First-principles data

LAK on r2SCAN geometries run on Ga-Zn-O in the amorphous phase (Ga:Zn at. ratio 5:1), H atom (of a hydroxyl; nearest O at 0.973 and 2.10 Å; its O has Ga at 1.90 Å (which has 4 O), Ga at 1.91 Å (4 O)) at an O vacancy holding two H (charge +2; as one H on metal and a hydroxyl; the missing O was bonded to 2 Ga and 1 Zn; nearest metals Ga at 1.8 Å, Ga at 2.1 Å, Zn at 2.5 Å, Ga at 2.9 Å and Ga at 3.1 Å) (remark: such values missed their lab check, which had only other elements; a learned potential made the glass) finished: quadrupolar coupling C_Q(²H) = 0.273 MHz, quadrupolar asymmetry = 0.09
LAK on r2SCAN geometries run on amorphous-phase In2O3, H atom (neighbours In at 1.72 Å (which has 5 O); nearest O at 2.53 and 2.72 Å) at interstitial H (charge -1; as H on metal; nearest metals In at 1.7 Å, In at 3.1 Å, In at 3.1 Å, In at 3.2 Å and In at 3.5 Å) (remark: such values missed their lab check, which had only other elements; a learned potential made the glass; usually not the lowest form at this charge; includes a lasting rearrangement of the glass) finished: quadrupolar coupling C_Q(²H) = 0.061 MHz, quadrupolar asymmetry = 0.08
DFT (r2SCAN) run on Ga-Zn-O in the amorphous phase (Ga:Zn at. ratio 1:1), H atom (neighbours Zn at 1.64 Å (which has 3 O), Zn at 1.64 Å (3 O); nearest O at 2.59 and 2.67 Å) at interstitial H (charge -1; as H on metal; nearest metals Zn at 1.6 Å, Zn at 1.6 Å, Ga at 2.7 Å, Ga at 3.0 Å and Ga at 3.4 Å) (remark: such values missed their lab check, which had only other elements; a learned potential made the glass; usually not the lowest form at this charge; includes a lasting rearrangement of the glass) finished: quadrupolar coupling C_Q(²H) = 0.091 MHz, quadrupolar asymmetry = 0.19
LAK on r2SCAN geometries run on amorphous InGaZnO4 of low density (5.24 g/cm³), H atom (neighbours Zn at 1.72 Å (which has 3 O), In at 1.84 Å (4 O); nearest O at 2.89 and 2.90 Å) at an O vacancy holding two H (charge 0; as two H on metals; the missing O was bonded to 1 In, 1 Ga and 1 Zn; nearest metals Ga at 1.7 Å, Zn at 2.0 Å, In at 2.6 Å, Zn at 3.0 Å and In at 3.6 Å) (remark: such values missed their lab check, which had only other elements; a learned potential made the glass; includes a lasting rearrangement of the glass) finished: quadrupolar coupling C_Q(²H) = 0.066 MHz, quadrupolar asymmetry = 0.29
DFT (r2SCAN) run on amorphous-phase Ga2O3, H atom (neighbours Ga at 1.54 Å (which has 3 O); nearest O at 2.32 and 2.71 Å) at interstitial H (charge -1; as H on metal; nearest metals Ga at 1.5 Å, Ga at 2.6 Å, Ga at 3.4 Å, Ga at 3.4 Å and Ga at 3.5 Å) (remark: such values missed their lab check, which had only other elements; a learned potential made the glass; usually not the lowest form at this charge) finished: quadrupolar coupling C_Q(²H) = 0.076 MHz, quadrupolar asymmetry = 0.05
DFT (r2SCAN) run on amorphous In-Ga-Zn oxide (In:Ga:Zn = 2:3:1), H atom (neighbours Ga at 1.87 Å (which has 4 O), In at 1.95 Å (5 O); nearest O at 2.40 and 2.56 Å) at interstitial H (charge -1; as H on metal; nearest metals Ga at 1.9 Å, In at 1.9 Å, Ga at 3.0 Å, Ga at 3.2 Å and Ga at 3.3 Å) (remark: such values missed their lab check, which had only other elements; a learned potential made the glass; usually not the lowest form at this charge; the sign means little, as η is near 1) finished: quadrupolar coupling C_Q(²H) = 0.028 MHz, quadrupolar asymmetry = 1
LAK on r2SCAN geometries run on non-crystalline In–Ga–Zn oxide with [In]:[Ga]:[Zn] = 4:2:3, H atom (neighbours Zn at 1.58 Å (which has 3 O), In at 2.01 Å (5 O); nearest O at 2.60 and 2.69 Å) at interstitial H (charge -1; as H on metal; nearest metals Zn at 1.6 Å, In at 2.0 Å, Zn at 2.7 Å, Zn at 2.8 Å and Zn at 3.1 Å) (remark: such values missed their lab check, which had only other elements; a learned potential made the glass; usually not the lowest form at this charge; includes a lasting rearrangement of the glass) finished: quadrupolar coupling C_Q(²H) = 0.071 MHz, quadrupolar asymmetry = 0.34
HSE06 on r2SCAN geometries run on In-Ga-O in the amorphous phase (In:Ga at. ratio 1:1), H atom (neighbours Ga at 1.65 Å (which has 4 O), In at 2.12 Å (4 O); nearest O at 2.45 and 2.53 Å) at an O vacancy holding one H (charge +1; as H on metal; the missing O was bonded to 1 In and 2 Ga; nearest metals Ga at 1.9 Å, In at 2.2 Å, Ga at 2.4 Å, Ga at 2.9 Å and Ga at 3.5 Å) (remark: such values missed their lab check, which had only other elements; a learned potential made the glass) finished: quadrupolar coupling C_Q(²H) = 0.071 MHz, quadrupolar asymmetry = 0.02